First-principles data

According to r2SCAN+rVV10, CsCrUS4 (No. 2) has an absolute value of the spin moment μ_S at the Cr site (SOC included) of 2.54 Bohr magnetons, an absolute value of the spin moment μ_S at the U site (SOC included) of 1.87 Bohr magnetons and a total spin magnetic moment with spin-orbit coupling of 4.90 μB per formula unit. At the r²SCAN level, La2Rh12Si7 (No. 174) shows a mean Bader effective charge Q_B of La of 1.58 e, a mean Bader effective charge Q_B of Rh of -0.71 e and a mean Bader effective charge Q_B of Si of 0.77 e. According to r2SCAN+rVV10, C4H4O6Pb (No. 19) has an energy separation ΔE to the next valence band of 0.00 eV. At the r²SCAN level, GdCo2B2C (No. 139) shows an average Bader volume of Gd of 14.7 Å^3, an average Bader volume of Co of 11.8 Å^3, an average Bader volume of B of 6.8 Å^3 and an average Bader volume of C of 13.4 Å^3. According to r²SCAN, Ca2Sn3O8 (No. 186) has a m_n* parallel to the (001) plane of 0.33 m_e and an electron effective mass along [001] of 0.48 m_e. According to r²SCAN, HfMoGa (No. 74) has an ε_2^inter(0.5 eV) of 59, an ε_2^inter(0.75 eV) of 33, an ε_2^inter(1 eV) of 30, an ε_2^inter(1.25 eV) of 31, an ε_2^inter(1.5 eV) of 32 and an ε_2^inter(2 eV) of 24. According to r²SCAN, SrI2·H2O (No. 62) has a bulk-to-shear modulus ratio of 1.66, a longitudinal sound velocity of 2.50 km s⁻¹, a transverse wave speed c_T of 1.45 km s⁻¹, a Debye sound velocity v_D of 1.61 km s⁻¹, a Debye temp. of 166 K and a κ_ph,min of 0.36 W/mK. According to r²SCAN, KH2AsO4 (No. 122) has an energy separation ΔE to the next valence band of 0.00 eV.